- wurtzite aluminum nitride in P6$_3$mc, hexagonal, substitutional Mn impurity at the Al site, charge +2, spin 1, about C3v symmetry, nucleus: N with 1 Mn at 1.80 Å and 3 Al at 1.98 to 2.00 Å, 1.8 Å from the atom with the most spin, mean of 3 alike: HSE06 a$_{iso}$(¹⁴N) -3.30 MHz, ¹⁴N anisotropic hyperfine constant b (A∥ = a + 2b) -2.74 MHz, C$_Q$(¹⁴N) 1.98 MHz, η$_Q$ 0.15, atomic spin population (Voronoi partitioning) -0.066 electrons, local s-channel spin population (PAW-sphere projection) -0.004 electrons
- alpha-gallium nitride, substitutional Mn impurity at the Ga site next to a substitutional O impurity at the N site, charge 0, spin 5/2, about Cs symmetry, nucleus: N with 3 Ga at 1.90 to 1.92 Å and 1 Mn at 2.05 Å, 2.05 Å from the atom with the most spin, mean of 3 alike: r²SCAN on HSE06 geometries (remark: in a test radical the isotropic part was over 25% off the all-electron value) a$_{iso}$(¹⁴N) 1.90 MHz, ¹⁴N anisotropic hyperfine constant b (A∥ = a + 2b) 0.36 MHz
- h-BN in P63/mmc, B on N's site next to interstitial H, at the measured lattice, charge 0, spin 1/2, about Cs symmetry, nucleus: N with 3 B at 1.45 Å, 3.26 Å from the atom with the most spin, mean of 2 alike: PBEsol on HSE06 geometries a$_{iso}$(¹⁴N) 2.00 MHz, ¹⁴N anisotropic hyperfine constant b (A∥ = a + 2b) 0.86 MHz, C$_Q$(¹⁴N) 0.17 MHz, atomic spin population (Voronoi partitioning) 0.016 electrons